compound, system, theory, remark, result
"dehydrated a-SiO2 surface carrying free OH groups (1.4 per nm²) alongside strained, exposed Si atoms", "C atom (in C5H5; bonded to H and 2 C, and to Si of the surface) of reacted MgCp2 (split into C5H5Mg (on O) and C5H5 (on Si)), adsorbate coverage of 0.69 per nm²", HSE06 ΔSCF on r2SCAN+rVV10 geometries, "its lab check passed, but had no case like this; one small patch, and a learned potential made the glass; the surface is metastable, as it has a lower form; other products may be lower", C 1s XPS peak position on a binding-energy scale zeroed at the adsorbate-free surface's vacuum level and calibrated with one measured line 290.39 eV
bare TiN(100), "C atom (bonded to 2 H and 2 C; one of 2 alike) of intact adsorbed 3-hexyne, coverage 0.86 per nm²", RPBE ΔSCF on r2SCAN+rVV10 geometries, "its lab check passed, but had no case like this; a bond of the surface opens; the hole is probably overscreened in this small cell", "C 1s BE (vs. EF, one-point calibration to experiment) 285.64 eV"
clean Cu(111), "C atom (bonded to H, 2 C and Mg; one of 4 alike) of intact adsorbed MgCp2, adsorbate coverage of 1.14 per nm²", r2SCAN ΔSCF on r2SCAN+rVV10 geometries, "its lab check passed, but had no case like this; partly dissociated, with a bond stretched by over 18%; at best metastable, as a reacted form is lower", "C 1s BE (vs. EF, one-point calibration to experiment) 284.07 eV"
amorphous HfO2 with 6.7 OH per nm², "C atom (bonded to H and 2 C; one of 4 alike) of intact adsorbed MgCp2, coverage 0.84 per nm²", r2SCAN ΔSCF on r2SCAN+rVV10 geometries, "its lab check passed, but had no case like this; one small patch, and a learned potential made the glass; partly dissociated, with a bond stretched by over 18%", C 1s XPS peak position on a binding-energy scale zeroed at the adsorbate-free surface's vacuum level and calibrated with one measured line 287.75 eV
bare Ru(0001), "C atom (bonded to H, 2 C and Hf; one of 9 alike) of intact adsorbed HfCp2Cl2, coverage 0.99 per nm²", r2SCAN ΔSCF on r2SCAN+rVV10 geometries, "its lab check passed, but had no case like this; at best metastable, as a reacted form is lower", "C 1s BE (vs. EF, one-point calibration to experiment) 284.63 eV"
bare (100)-oriented silicon surface with asymmetric dimers in a primitive (2×2) pattern, "C atom (in C2H6N; bonded to 3 H and N; one of 2 alike) of reacted SiH3(NMe2) (split into SiH3 (on Si) and C2H6N (on Si)), adsorbate coverage of 0.85 per nm²", HSE06 ΔSCF on r2SCAN+rVV10 geometries, "its lab check passed, but had no case like this; other products may be lower", C 1s XPS peak position on a binding-energy scale zeroed at the adsorbate-free surface's vacuum level and calibrated with one measured line 290.53 eV
clean W(110), "C atom (in C8H23HfN4; bonded to 3 H and N; one of 7 alike) of reacted Hf(NMe2)4 (split into C8H23HfN4 (on W) and H (on W)), adsorbate coverage of 0.88 per nm²", RPBE ΔSCF on r2SCAN+rVV10 geometries, "its lab check passed, but had no case like this; other products may be lower", "C 1s BE (vs. EF, one-point calibration to experiment) 285.53 eV"
bare Mo(110), "C atom (in C2H5Zn; bonded to 2 H, C and Zn) of the adsorbed product of the step ZnEt2 → ZnEt* + Et*, coverage 0.89 per nm²", PBEsol ΔSCF on r2SCAN+rVV10 geometries, "its lab check passed, but had no case like this; the product may have lower forms; a charge-transfer final state, so the main line may lie higher", "C 1s BE (vs. EF, one-point calibration to experiment) 283.31 eV"